TaV2Pd8 in C2/m by DFT (r2SCAN) => unscreened plasma frequency 2.01 eV, Fermi-surface rms average of v_F 1.78 ×10⁵ m/s, product of electrical resistivity ρ and carrier mean free path λ 24.0 ×10⁻¹⁶ Ω m², plasma frequency along the direction where it is lowest 1.89 eV, maximum plasma frequency 2.17 eV, resistivity–mean free path product along the best axis 20.9 ×10⁻¹⁶ Ω m²
Ba2ZrVS6 in Fm-3m, no. 225 by DFT (r2SCAN) => unscreened plasma frequency 1.07 eV, Fermi-surface rms average of v_F 1.96 ×10⁵ m/s, product of electrical resistivity ρ and carrier mean free path λ 92.4 ×10⁻¹⁶ Ω m², degree of spin polarization of the current 77 %
V2MnCoIr2Ga2 in P-4m2 by DFT (r2SCAN) => unscreened plasma frequency 3.11 eV, Fermi-surface rms average of v_F 3.13 ×10⁵ m/s, product of electrical resistivity ρ and carrier mean free path λ 16.6 ×10⁻¹⁶ Ω m², plasma frequency along the direction where it is lowest 2.91 eV, maximum plasma frequency 3.21 eV, resistivity–mean free path product along the best axis 15.2 ×10⁻¹⁶ Ω m²
SrPt2CuGa in I-4m2 by DFT (r2SCAN) => unscreened plasma frequency 4.38 eV, Fermi-surface rms average of v_F 5.89 ×10⁵ m/s, product of electrical resistivity ρ and carrier mean free path λ 16.7 ×10⁻¹⁶ Ω m², plasma frequency along the direction where it is lowest 3.51 eV, maximum plasma frequency 4.75 eV, resistivity–mean free path product along the best axis 14.3 ×10⁻¹⁶ Ω m²
Hf2AuAl3 in R-3m by DFT (r2SCAN) => unscreened plasma frequency 3.81 eV, Fermi-surface rms average of v_F 4.72 ×10⁵ m/s, product of electrical resistivity ρ and carrier mean free path λ 16.9 ×10⁻¹⁶ Ω m², plasma frequency along the direction where it is lowest 3.69 eV, maximum plasma frequency 4.03 eV, resistivity–mean free path product along the best axis 15.5 ×10⁻¹⁶ Ω m²
Mg4Pt5In in P4/mmm, no. 123 by DFT (r2SCAN) => unscreened plasma frequency 6.45 eV, Fermi-surface rms average of v_F 10.2 ×10⁵ m/s, product of electrical resistivity ρ and carrier mean free path λ 13.4 ×10⁻¹⁶ Ω m², plasma frequency along the direction where it is lowest 6.10 eV, maximum plasma frequency 7.09 eV, resistivity–mean free path product along the best axis 11.6 ×10⁻¹⁶ Ω m²
FeNi3Rh in Cmcm, no. 63 by DFT (r2SCAN) => unscreened plasma frequency 5.10 eV, Fermi-surface rms average of v_F 3.61 ×10⁵ m/s, product of electrical resistivity ρ and carrier mean free path λ 8.96 ×10⁻¹⁶ Ω m², plasma frequency along the direction where it is lowest 4.19 eV, maximum plasma frequency 5.77 eV, resistivity–mean free path product along the best axis 6.49 ×10⁻¹⁶ Ω m²
ScCo6Ge6 in P-62m, no. 189 by DFT (r2SCAN) => unscreened plasma frequency 3.05 eV, Fermi-surface rms average of v_F 3.82 ×10⁵ m/s, product of electrical resistivity ρ and carrier mean free path λ 21.7 ×10⁻¹⁶ Ω m², plasma frequency along the direction where it is lowest 1.83 eV, maximum plasma frequency 4.61 eV, resistivity–mean free path product along the best axis 9.65 ×10⁻¹⁶ Ω m²
Mg3AgSn2 in P4/mmm, no. 123 by DFT (r2SCAN) => unscreened plasma frequency 8.56 eV, Fermi-surface rms average of v_F 12.3 ×10⁵ m/s, product of electrical resistivity ρ and carrier mean free path λ 8.82 ×10⁻¹⁶ Ω m², plasma frequency along the direction where it is lowest 7.56 eV, maximum plasma frequency 9.01 eV, resistivity–mean free path product along the best axis 8.36 ×10⁻¹⁶ Ω m²
Y2RuAl3 in P63/mmc, no. 194 by DFT (r2SCAN) => unscreened plasma frequency 2.43 eV, Fermi-surface rms average of v_F 2.98 ×10⁵ m/s, product of electrical resistivity ρ and carrier mean free path λ 26.6 ×10⁻¹⁶ Ω m², plasma frequency along the direction where it is lowest 2.03 eV, maximum plasma frequency 2.61 eV, resistivity–mean free path product along the best axis 23.5 ×10⁻¹⁶ Ω m²
Y2AuIn in Amm2, no. 38 by DFT (r2SCAN) => unscreened plasma frequency 3.43 eV, Fermi-surface rms average of v_F 4.30 ×10⁵ m/s, product of electrical resistivity ρ and carrier mean free path λ 18.9 ×10⁻¹⁶ Ω m², plasma frequency along the direction where it is lowest 2.02 eV, maximum plasma frequency 5.01 eV, resistivity–mean free path product along the best axis 9.55 ×10⁻¹⁶ Ω m²
Cu2AuSiSe4 in I-42m by DFT (r2SCAN) => unscreened plasma frequency 2.37 eV, Fermi-surface rms average of v_F 2.39 ×10⁵ m/s, product of electrical resistivity ρ and carrier mean free path λ 23.3 ×10⁻¹⁶ Ω m², plasma frequency along the direction where it is lowest 2.14 eV, maximum plasma frequency 2.48 eV, resistivity–mean free path product along the best axis 20.5 ×10⁻¹⁶ Ω m²